## Ru(0001) with 1 ML of H in fcc sites, O atom (bonded to 3 Ru of the surface; accepting an H bond from O) of reacted O3 (split into H2O2 (with H2 from the slab, on Ru) and O (on Ru)), 0.99 nm⁻² coverage
r2SCAN+rVV10 results
remark: other products may be lower
shortest bond length O-Ru (to the surface): 2.03 Å
longest bond length O-Ru (to the surface): 2.05 Å
hydrogen-bond length from H to its acceptor (accepted from O): 1.70 Å
height above the adsorbate-free surface's top heavy atom: 1.4 Å